Mn3Pd4 (C2/m) | DFT-r2SCAN (remark: not the ground state) | near-Fermi-level density of states (DOS, window half-width ≈ 0.2 eV) 0.363 states/eV per atom | spin polarization near the Fermi level -26.87 % | shear modulus (VRH average) 44.50 GPa | Young's modulus (Voigt–Reuss–Hill average) 120.2 GPa | largest local magnetic moment (spin contribution) 4.195 Bohr magnetons | ν (Hill average) 0.350
BaAuSn (P6_3/mmc) | LDA (VWN) | near-Fermi-level density of states (DOS, window half-width ≈ 0.2 eV) 1.090 states/eV per atom